Calculated properties

bixbyite In2O3 (Ia-3), Mn on In's site, charge 0, spin 2, on the In site with 6 O at a mean 2.19 Å, about C2 symmetry, nucleus: In with 6 O at 2.14 to 2.20 Å, 3.39 Å from the atom with the most spin, mean of 2 alike
functional: PBEsol on HSE06 geometries
remark: the isotropic part lacks core polarization
Fermi contact hyperfine parameter a of ¹¹⁵In: 30.9 MHz
axial component of the ¹¹⁵In hyperfine tensor, (A∥ − a<sub>iso</sub>)/2: 0.54 MHz